compound  functional  result
Hg incorporated into Al13Ga19In4N36  HSE06 configuration-coordinate curves (equal parabolas), with PBE+U band edges corrected to HSE06  nonradiative hole capture barrier 0.497 eV
Ba–S complex in Al15Ga21N36  HSE06 configuration-coordinate curves (equal parabolas), with PBE+U band edges corrected to HSE06  nonradiative hole capture barrier 0.344 eV
Cd incorporated into Ga30In6N36  HSE06 configuration-coordinate curves (equal parabolas), with PBE+U band edges corrected to HSE06  nonradiative hole capture barrier 0.0665 eV
Cd in Al12Ga20In4N36  VASP (PBE+U)  nonradiative hole capture barrier 0.0806 eV; emission energy 2.38 eV
Be in GaN  HSE06 configuration-coordinate curves (equal parabolas), with PBE+U band edges corrected to HSE06  nonradiative hole capture barrier 0.0142 eV
Hg incorporated into Al5Ga27In4N36  VASP (PBE+U)  nonradiative hole capture barrier 0.260 eV; radiative electron capture coefficient 0.236 10⁻¹³ cm³/s
Hg in Al8Ga25In3N36  VASP (PBE+U)  nonradiative hole capture barrier 0.295 eV; radiative electron capture coefficient 0.275 10⁻¹³ cm³/s
Hg incorporated into Al8Ga27In1N36  HSE06 configuration-coordinate curves (equal parabolas), with PBE+U band edges corrected to HSE06  nonradiative hole capture barrier 0.776 eV